First-principles data

compound	symmetry	theory	result
LaVO4	P4/nbm	r2SCAN	average QTAIM charge of La 2.27 e; average QTAIM charge of V 2.28 e; average QTAIM charge of O -1.14 e
YbPdAl	Pnma	r2SCAN	average QTAIM charge of Yb 1.35 e; average QTAIM charge of Pd -2.34 e; average QTAIM charge of Al 0.99 e